Computed values

Calculations on a niobium–fluorine defect pair (Nb(Hf)–F(i)) in monoclinic HfO2 (charge +1, spin 1/2, about C1 symmetry, nucleus: F with 2 O at 2.09 to 2.34 Å and 3 Hf at 2.23 to 2.42 Å, part of the defect, 2.09 Å from the atom with the most spin) with DD-PBE0 on HSE06 geometries yield an isotropic ¹⁹F hyperfine coupling a of 309 MHz, an axial ¹⁹F hyperfine coupling b (A∥ = a + 2b) of 182 MHz and a net spin on the atom (in its Voronoi cell) of 0.091 electrons.